O-doped Σ13 (320)[001] symmetric tilt grain boundary in fcc Cu, solute coverage of one atom per 0.69 nm² / DFT-r2SCAN (remark: not checked against measurements) / free-surface segregation energy from an interstitial site in bulk Cu (negative if bound) (solute at its most stable site on either fracture surface) -2.16 eV
C at the coincidence interface of Cu(111) with Ta-terminated trigonal Ta2N(0001), one solute atom per 0.72 nm², matched at 13:9 surface cells, rotated by 13.9°, Ta2N strained by -1.2% and -1.2% / DFT-r2SCAN (remark: not checked against measurements; an idealized interface, with no sites tried inside the Ta2N; the conductor would break within itself first) / free-surface segregation energy from an interstitial site in bulk Cu (negative if bound) (solute on the Ta2N fracture surface) -2.81 eV